First-principles data

r2SCAN+rVV10 run on a-HfO₂ (6.7 OH/nm²), reaction [C3H3N2]H* + Hf(NMe2)4 → [C3H3N2]Hf(NMe2)3* + HNMe2 (Hf(NMe2)4 = tetrakis(dimethylamido)hafnium) at a full inhibitor layer of imidazole (bound by imidazole + OH* → C3H3N2* + H2O; 3.3 per nm²), less one molecule per cell,, 1.19 nm² cell (remark: an unconfirmed saddle; one patch of a glass that a learned potential made; other bonds change too) finished: shorter reacting H–N bond distance at the saddle point = 1.16 Å, larger reactive H-N separation at the transition state = 1.48 Å, shorter reacting Hf–N bond distance at the saddle point = 2.22 Å, larger reactive Hf-N separation at the transition state = 3.67 Å